First-principles data

tetragonal GeLaZr (P4/nmm, #129) by DFT (r2SCAN) => volume 25.7 Å³ per atom